First-principles data

At the vdW-DF2 level, Ti2CO (space group I4_1/amd, #141) (remark: doubtful: it includes the strain energy of another functional's geometry) shows a ΔH_f of -1.88 eV atom⁻¹.

According to PBEsol, BaSr5O6 (space group C2/m) has a ΔH_f of -2.77 eV atom⁻¹.

At the RPA@PBEsol level, Fe4Ni3Pt (space group I4/mmm, #139) (remark: doubtful: it includes the strain energy of another functional's geometry) shows a ΔH_f of -0.13 eV atom⁻¹.

At the r2SCAN+SOC level, Ga6Al2P5Sb3 (space group R3m, #160) (remark: doubtful: it includes the strain energy of another functional's geometry) shows a ΔH_f of -0.34 eV atom⁻¹.

According to r2SCAN+rVV10, Pb5Ge3O11 (space group P3, #143) has a ΔH_f of -1.60 eV atom⁻¹.

At the PET-OMAD-S (machine-learned potential) level, Ti5CN4 (space group I4/mmm, #139) shows a ΔH_f of -1.78 eV atom⁻¹.

At the r2SCAN+SOC level, Ca2Au2MgZn3Ga2 (space group C2) shows a ΔH_f of -0.49 eV atom⁻¹.

At the r2SCAN+D3(BJ)-ATM level, Sc3P2 (space group Pnma) shows a ΔH_f of -1.48 eV atom⁻¹.

According to BLYP, Ru2AgCu3 (space group Amm2, #38) (remark: doubtful: it includes the strain energy of another functional's geometry) has a ΔH_f of 0.46 eV atom⁻¹.

According to MS1, Sr4Pt2Cd6Al5Ga3 (space group Fmm2) (remark: doubtful: it includes the strain energy of another functional's geometry) has a ΔH_f of -0.41 eV atom⁻¹.

At the LDA level, BaAgZn2 (space group R3m) (remark: doubtful: it includes the strain energy of another functional's geometry) shows a ΔH_f of -0.17 eV atom⁻¹.

At the PBEsol level, VRu3 (space group P6_3/mmc, #194) shows a ΔH_f of -0.11 eV atom⁻¹.

According to LDA, NbWS3Se (space group P3m1, #156) (remark: doubtful: it includes the strain energy of another functional's geometry) has a ΔH_f of -1.01 eV atom⁻¹.

At the PBEsol level, Ca2Rh2Fe2As3P (space group C2) shows a ΔH_f of -0.72 eV atom⁻¹.

According to PBEsol, NiZnGa (space group P4_2/mmc, #131) has a ΔH_f of -0.29 eV atom⁻¹.

At the vdW-DF-cx level, Li3AgPb4Te4F4 (space group I-42m, #121) (remark: doubtful: it includes the strain energy of another functional's geometry) shows a ΔH_f of -1.33 eV atom⁻¹.

At the HSE06 level, MoPd2 (space group Cmcm, #63) (remark: doubtful: it includes the strain energy of another functional's geometry) shows a ΔH_f of -0.11 eV atom⁻¹.

At the r2SCAN level, rutile RuO2 (remark: doubtful: it includes the strain energy of another functional's geometry) shows a ΔH_f of -1.20 eV atom⁻¹. In experiments on RuO2 (P42/mnm), the formation enthalpy is -72 kcal/mol, or -1.04 eV/atom (298 K).

At the PBEsol level, Zn2SnSiAs4 (space group I-42m, #121) shows a ΔH_f of -0.15 eV atom⁻¹.

At the r2SCAN level, Co3Ag2Al (space group C2/m, #12) (remark: doubtful: it includes the strain energy of another functional's geometry) shows a ΔH_f of 0.16 eV atom⁻¹.

At the PBEsol level, Yb2Ni4AsP3 (space group Amm2, #38) (remark: doubtful: it relaxed to a cell whose proportions differ from the given one's by over 8%) shows a ΔH_f of -0.97 eV atom⁻¹.

According to r2SCAN, FrAsSe3 (space group P21) has a ΔH_f of -0.60 eV atom⁻¹.

At the PET-OMat-S (machine-learned potential) level, Sc4NbCo5 (space group P4/mmm) shows a ΔH_f of -0.30 eV atom⁻¹.

At the vdW-DF-cx level, Cd2ZrO4 (space group P4322) (remark: doubtful: it includes the strain energy of another functional's geometry) shows a ΔH_f of -2.31 eV atom⁻¹.